Simulation summary

LiLuO2 [I41/amd] | GGA-PBEsol (remark: without LO-TO splitting) | highest phonon wavenumber at q = 0 (without LO–TO splitting): 516 cm⁻¹
Al2InN3 [P3m1] | PET-OMAD-S (machine-learned potential) | mean atomic volume: 12 Å3/atom
cubic O3Re [Pm-3m], under biaxial strain of +2.4% in the (001) plane, other dimensions fixed | PET-OMat-S (machine-learned potential) | E_strain: 28.91 meV per atom | half-trace of the in-plane stress tensor (compression negative): 13.33 GPa
AlIn2N3 [P-3m1] | GGA-PBE | mean atomic volume: 11 Å3/atom